[r2SCAN] orthorhombic Zn2Ca2Sr (Cmmm), (100)-oriented surface, film thickness 8.8 Å: surface energy = 0.7 J/m²
[SevenNet-0 (machine-learned potential)] orthorhombic Sc2SbSe (Pnma), (100)-oriented surface, film thickness 13.5 Å: surface energy = 1.0 J/m²
[rMS-RPBEl] tetragonal chromium(III) nitride (I4/m) (remark: doubtful: it includes the strain energy of another functional's geometry): energy of formation = -0.1 eV per atom [measured: CrN (Fm-3m): formation enthalpy = -125 kJ/mol (298 K)]
[r2SCAN] rhombohedral In2Li3 (R-3m), (10-11)-oriented surface, film thickness 3.9 Å (remark: doubtful): work function = 2.8 eV
[HSE06] trigonal platinum dibismuthide (P-3m1), neutral missing Pt atom (v_{Pt}), bismuth-rich, 27 atoms/cell (remark: doubtful: it includes the strain energy of another functional's geometry): defect formation energy = 0.5 eV
[HSE06] tetragonal Ni2MgP2 (I4/mmm): computed band gap = 0.0 eV
[HSE06] trigonal RhKSe2 (P-3m1), (10-10)-oriented surface, film thickness 16.5 Å: mean distance to the nearest neighbour = 2.632 Å, distance between the film's outermost nuclei = 14.95 Å, shortest distance between two atoms = 2.357 Å
[r2SCAN] W2IrRh3Al2 (I4mm): transverse speed of sound in a polycrystal = 3.420 km/s, elastic Debye temperature = 469.7 K
[HSE06] LuTlS2 (R-3m): computed widest gap near the Fermi level = 1.783 eV, computed gap between filled and empty levels = 1.783 eV
[PBEsol] PdPt3S4 (P42/m), P substituting for S, 1 in 16: substitution energy = 0.5 eV
[SevenNet-l3i5 (machine-learned potential)] tetragonal IrV8 (I4/mmm): elastic constant C44 = 64.20 GPa, Poisson's ratio (Hill average) = 0.381, longitudinal speed of sound in a polycrystal = 5.599 km/s, transverse speed of sound in a polycrystal = 2.453 km/s, elastic Debye temperature = 343.4 K
[vdW-DF2] tetragonal gallium(III) antimonide (P42/mnm), (001)-oriented surface, film thickness 4.3 Å: electron affinity = 4.3 eV [measured: GaSb (F-43m): electron affinity = 4.03 eV]